{"compound": "Ni₂GeSi", "space_group": "Pmn2₁", "method": "r²SCAN", "CIE L*": 78, "a* coordinate in CIELAB color space": -2, "b* value": 5, "chroma C*": 5}
{"compound": "Cs₃HoEr₂S₆", "space_group": "C2/m", "method": "r2SCAN+rVV10", "average Bader volume per Cs atom [Å^3]": 34.4, "average Bader volume per Ho atom [Å^3]": 15.4, "average Bader volume per Er atom [Å^3]": 15.0, "average Bader volume per S atom [Å^3]": 31.3}
{"compound": "HfNbCAs", "space_group": "P-3m1", "method": "r²SCAN", "5d orbital population per Hf atom (occupied states)": 3.0, "4d orbital population per Nb atom (occupied states)": 4.1, "occupied Nb 4d band centre relative to EF [eV]": -3.64, "2p orbital population per C atom (occupied states)": 3.3, "occupied C 2p band centre relative to EF [eV]": -4.17, "4s orbital population per As atom (occupied states)": 1.5}
{"compound": "Ni₅AlB₂", "space_group": "Immm", "method": "r²SCAN", "Re εr at 633 nm wavelength": -6.5, "imaginary part of the dielectric function at 633 nm": 16}
{"compound": "BaSrCu₂O₄", "space_group": "Amm2", "method": "r²SCAN", "stiffness coefficient c11 [GPa]": 194, "stiffness coefficient c12 [GPa]": 44.1, "stiffness coefficient c13 [GPa]": 83.4, "stiffness coefficient c22 [GPa]": 107, "stiffness coefficient c23 [GPa]": 65.0, "stiffness coefficient c33 [GPa]": 213}
{"compound": "BaPdS2", "space_group": "Cmcm", "method": "r2SCAN+rVV10", "5p orbital population per Ba atom (occupied states)": 6.0, "Ba 5p-band center vs. VBM (occupied states) [eV]": -12.80, "4d orbital population per Pd atom (occupied states)": 8.9, "Pd 4d-band center vs. VBM (occupied states) [eV]": -2.89, "3p orbital population per S atom (occupied states)": 5.0, "S 3p-band center vs. VBM (occupied states) [eV]": -2.91}
{"compound": "Rb₂MnCl₂F₂", "space_group": "I4/mmm", "method": "r2SCAN+U", "formation energy per atom [eV/atom]": -2.53}
{"compound": "Sr₂Pt₄AgAs₃", "space_group": "P-4m2", "method": "r²SCAN", "ε″ (interband, 0.5 eV)": 24, "ε″ (interband, 0.75 eV)": 21, "ε″ (interband, 1 eV)": 20, "ε″ (interband, 1.25 eV)": 15, "ε″ (interband, 1.5 eV)": 13, "ε″ (interband, 2 eV)": 15}
{"compound": "ZrNbSi", "space_group": "P4/nmm", "method": "r²SCAN", "unscreened plasma energy of the conduction electrons [eV]": 4.24, "minimum unscreened plasma energy over polarizations [eV]": 2.97, "lowest plasmon energy [eV]": 18.09, "solar-weighted absorptance of an optically thick sample [%]": 43, "VLT (10 nm film) [%]": 22, "hyperbolic bandwidth [eV]": 0.00}
{"compound": "YAg₂ScS₄", "space_group": "P2/m", "method": "r²SCAN", "shortest Sc–S bond length [angstrom]": 2.61, "shortest Y–S bond length [angstrom]": 2.72, "shortest Ag–S bond length [angstrom]": 2.73}
{"compound": "CaY₂Sc", "space_group": "P4/mmm", "method": "r²SCAN", "EFG tensor eigenvalue Vzz for Ca [×10²¹ V/m²]": -1.00, "electric field gradient asymmetry η at the calcium nucleus": 0.00, "size of the Ca NMR quadrupolar coupling CQ [MHz]": 0.986, "Ca NQR frequency ν_NQR (highest line) [MHz]": 0.211, "EFG tensor eigenvalue Vzz for Y [×10²¹ V/m²]": -0.35, "electric field gradient asymmetry η at the yttrium nucleus": 0.00}
{"compound": "Cs₂CdCr₄O₁₄·2H₂O", "space_group": "P-1", "method": "r²SCAN", "calculated direct band gap [eV]": 3.00}